Computed values

rhombohedral MoCrF$_{6}$ (No. 148) | r²SCAN + spin-orbit coupling | m$_{orb}$(Cr) for M ∥ [0.40 1 0]: -0.024 Bohr magnetons | m$_{orb}$(Mo) for M ∥ [0.40 1 0]: -0.075 Bohr magnetons
NbCoIrZn (F-43m) | r²SCAN + spin-orbit coupling | orbital moment μ$_{L}$ of Co for b-axis magnetisation: 0.045 Bohr magnetons | orbital moment μ$_{L}$ of Ir for b-axis magnetisation: 0.030 Bohr magnetons | m$_{orb}$(Co) for M ∥ a: 0.040 Bohr magnetons | m$_{orb}$(Ir) for M ∥ a: 0.015 Bohr magnetons
lithiophilite (lithium manganese phosphate) | r²SCAN + spin-orbit coupling | m$_{orb}$(Mn) for M ∥ a: 0.002 Bohr magnetons | μ$_{orb}$ of Mn (spins ∥ c): 0.002 Bohr magnetons
tetragonal Rh$_{2}$VMg (No. 123) | r²SCAN + spin-orbit coupling | μ$_{orb}$ of V (spins ∥ c): 0.013 Bohr magnetons | orbital moment μ$_{L}$ of V for b-axis magnetisation: 0.000 Bohr magnetons
tetragonal Ga$_{2}$AuRh$_{4}$Cr (No. 123) | r²SCAN + spin-orbit coupling | μ$_{orb}$ of Cr (spins ∥ c): -0.005 Bohr magnetons | m$_{orb}$(Cr) for M ∥ a: 0.010 Bohr magnetons
tetragonal TiMg$_{2}$Sc$_{2}$ (No. 139) | r²SCAN + spin-orbit coupling | m$_{orb}$(Ti) for M ∥ [110]: -0.014 Bohr magnetons
orthorhombic iron monoboride (No. 63) | r²SCAN + spin-orbit coupling | μ$_{orb}$ of Fe (spins ∥ c): 0.027 Bohr magnetons | m$_{orb}$(Fe) for M ∥ a: 0.038 Bohr magnetons
Fe3GaC (R-3m) | r²SCAN + spin-orbit coupling | μ$_{orb}$ of Ga (spins ∥ c): -0.003 Bohr magnetons | m$_{orb}$(Ga) for M ∥ a: 0.002 Bohr magnetons
monoclinic ZrMn$_{2}$Li$_{3}$Se$_{6}$ (No. 12) | r²SCAN + spin-orbit coupling | m$_{orb}$(Mn) for M ∥ [0.76 0 1]: 0.020 Bohr magnetons | m$_{orb}$(Zr) for M ∥ [0.76 0 1]: 0.003 Bohr magnetons | m$_{orb}$(Mn) for M ∥ [1 0 −0.54]: 0.018 Bohr magnetons | m$_{orb}$(Zr) for M ∥ [1 0 −0.54]: -0.001 Bohr magnetons
CrRh9Ir2 (P4/mmm) | r²SCAN + spin-orbit coupling | μ$_{orb}$ of Cr (spins ∥ c): 0.029 Bohr magnetons | m$_{orb}$(Cr) for M ∥ a: 0.025 Bohr magnetons
Cu2ZnMnTe4 (I-42m) | r²SCAN + spin-orbit coupling | μ$_{orb}$ of Mn (spins ∥ c): 0.039 Bohr magnetons | μ$_{orb}$ of Te (spins ∥ c): 0.026 Bohr magnetons | m$_{orb}$(Mn) for M ∥ a: 0.038 Bohr magnetons | m$_{orb}$(Te) for M ∥ a: 0.024 Bohr magnetons
monoclinic VMgCl$_{4}$ (No. 10) | r²SCAN + spin-orbit coupling | m$_{orb}$(V) for M ∥ [−0.01 0 1]: -0.022 Bohr magnetons
orthorhombic CrLi$_{2}$O$_{2}$ (No. 71) | r²SCAN + spin-orbit coupling | μ$_{orb}$ of Cr (spins ∥ c): -0.012 Bohr magnetons
orthorhombic Mn$_{2}$ZnF$_{6}$ (No. 58) | r²SCAN + spin-orbit coupling | m$_{orb}$(Mn) for M ∥ a: 0.002 Bohr magnetons | orbital moment μ$_{L}$ of Mn for b-axis magnetisation: 0.002 Bohr magnetons
rhombohedral Co$_{4}$MnVSi$_{2}$ (No. 166) | r²SCAN + spin-orbit coupling | μ$_{orb}$ of Mn (spins ∥ c): 0.015 Bohr magnetons | m$_{orb}$(V) for M ∥ a: 0.007 Bohr magnetons | m$_{orb}$(Mn) for M ∥ a: 0.013 Bohr magnetons
monoclinic MnHgTl$_{2}$Cl$_{6}$ (No. 12) | r²SCAN + spin-orbit coupling | m$_{orb}$(Mn) for M ∥ [−0.14 0 1]: 0.003 Bohr magnetons | orbital moment μ$_{L}$ of Mn for b-axis magnetisation: 0.003 Bohr magnetons
tetragonal Rh$_{4}$MnSc$_{3}$ (No. 123) | r²SCAN + spin-orbit coupling | μ$_{orb}$ of Mn (spins ∥ c): 0.013 Bohr magnetons | m$_{orb}$(Mn) for M ∥ a: 0.013 Bohr magnetons
rhombohedral ZnFe$_{8}$Hf$_{3}$ (No. 160) | r²SCAN + spin-orbit coupling | μ$_{orb}$ of Zn (spins ∥ c): -0.002 Bohr magnetons | m$_{orb}$(Zn) for M ∥ a: -0.002 Bohr magnetons
orthorhombic Fe$_{4}$ScSi$_{2}$ (No. 58) | r²SCAN + spin-orbit coupling | m$_{orb}$(Si) for M ∥ a: -0.001 Bohr magnetons | orbital moment μ$_{L}$ of Si for b-axis magnetisation: -0.003 Bohr magnetons
Lu2CoB6 (Pbam) | r²SCAN + spin-orbit coupling | m$_{orb}$(Co) for M ∥ a: 0.053 Bohr magnetons
Co5Pt2 (C2/m) | r²SCAN + spin-orbit coupling | m$_{orb}$(Pt) for M ∥ [3 0 $\bar{1}$]: 0.082 Bohr magnetons | orbital moment μ$_{L}$ of Pt for b-axis magnetisation: 0.093 Bohr magnetons
tetragonal Al$_{2}$CoTi (No. 123) | r²SCAN + spin-orbit coupling | m$_{orb}$(Co) for M ∥ a: 0.035 Bohr magnetons | μ$_{orb}$ of Co (spins ∥ c): 0.031 Bohr magnetons
MnNi4Ga (C2/m) | r²SCAN + spin-orbit coupling | orbital moment μ$_{L}$ of Mn for b-axis magnetisation: 0.017 Bohr magnetons | m$_{orb}$(Mn) for M ∥ [1 0 0.58]: 0.016 Bohr magnetons
tetragonal Mn$_{2}$TiHf (No. 123) | r²SCAN + spin-orbit coupling | μ$_{orb}$ of Hf (spins ∥ c): -0.038 Bohr magnetons | μ$_{orb}$ of Ti (spins ∥ c): -0.030 Bohr magnetons | m$_{orb}$(Hf) for M ∥ [110]: -0.057 Bohr magnetons